Computed values

Calculations on the (O_S + Va_S) complex in molybdenite (molybdenum(IV) sulfide) (P6₃/mmc) (2H structure, cell fixed at measured values, net charge 0, local symmetry C_3v) with PBEsol yield an average distance between the defect O atom and 3 neighboring Mo atoms of 2.039 Å.